We ran a collision-limit estimate on ωB97M(2)//PBE0-D3(BJ) on the gas-phase reaction PMe2(OH) → PMe2 + OH (remark: not checked against measurements) and found that its upper-limit estimate of log10(k∞ / s⁻¹) at T = 200 °C is -27.0, its upper-limit estimate of log10(k∞ / s⁻¹) at T = 300 °C is -19.1 and its upper-limit estimate of log10(k∞ / s⁻¹) at T = 400 °C is -13.6.
When the gas-phase reaction ReBr → Re + Br is calculated with a collision-limit estimate on PBE0-D3(BJ) (remark: not checked against measurements; a ground state's spin is unsure), the upper-limit estimate of log10(k∞ / s⁻¹) at T = 200 °C is -13.8, the upper-limit estimate of log10(k∞ / s⁻¹) at T = 300 °C is -8.9 and the upper-limit estimate of log10(k∞ / s⁻¹) at T = 400 °C is -5.4.